Computed values

## zinc-blende Si0.5Ge0.5, missing Ge atom next to a substitutional B impurity at the Ge site, alloy with ordered site occupancy, spin-only moment 0 μ_B at charge state -1, 1 μ_B at charge state -2, higher-energy metastable configuration at charge state -1
DD-r²SCAN results
remark: the same atoms are lower as another defect; the spin is unsure; the pair isn't bound at some charges
total mass-weighted distortion ΔQ (-1/-2): 1.65 amu^½ Å
ΔR_max between charge states -1 and -2: 0.26 angstrom

## wurtzite ZnO (P63mc), Sn on Zn's site next to interstitial H, net spin 0 μB at charge +3 and 1 μB at charge +2, in a metastable form at charge +3
DD-r²SCAN results
remark: one charge is never the lowest (negative U); the pair isn't bound at some charges
total mass-weighted distortion ΔQ (+3/+2): 6.63 amu^½ Å
ΔR_max between charge states +3 and +2: 1.41 angstrom

## rhombohedral LaAlO3 (R-3c), Fe on Al's site, net spin 4 μB at charge +1 and 5 μB at charge 0
DD-r²SCAN results
total mass-weighted distortion ΔQ (+1/0): 1.95 amu^½ Å
ΔR_max between charge states +1 and 0: 0.12 angstrom

## zinc-blende GaP, substitutional Ta impurity at the Ga site, total spin moment of 2 μB in the 0 charge state and 1 μB in the -1 charge state
HISS results
remark: the spin is unsure; one charge would lose its carrier to a band
total mass-weighted distortion ΔQ (0/-1): 0.94 amu^½ Å
ΔR_max between charge states 0 and -1: 0.04 angstrom

## 2H-AlN, missing Al atom next to a substitutional Ca impurity at the Al site, total spin moment of 0 μB in the 0 charge state and 1 μB in the -1 charge state
hybrid DFT (HSE06) results
total mass-weighted distortion ΔQ (0/-1): 1.60 amu^½ Å
ΔR_max between charge states 0 and -1: 0.14 angstrom

## interstitial O near the a-Al2O3/a-In3GaZn2O8 interface, 3.6 Å into the amorphous Al2O3 from interface 1, bonded to 1 Al + 1 In + 1 O at charge +1, bonded to 3 Al at charge -2
hybrid DFT (HSE06) results
remark: one site in one model; this method missed its lab check; includes rebonding
mass-weighted distortion ΔQ (0/-2): 16.4 amu^½ Å

## wurtzite GaN, substitutional Cd impurity at the Ga site next to a substitutional Cd impurity at the Ga site, total spin moment of 3 μB in the +1 charge state and 2 μB in the 0 charge state
DD-r²SCAN results
remark: the spin is unsure
total mass-weighted distortion ΔQ (+1/0): 1.40 amu^½ Å
ΔR_max between charge states +1 and 0: 0.07 angstrom

## monoclinic ZrO2 (P21/c), Pt on Zr's site, net spin 0 μB at charge -2 and 1 μB at charge -3
hybrid DFT (HSE06) results
remark: one charge is never the lowest (negative U)
total mass-weighted distortion ΔQ (-2/-3): 2.53 amu^½ Å
ΔR_max between charge states -2 and -3: 0.31 angstrom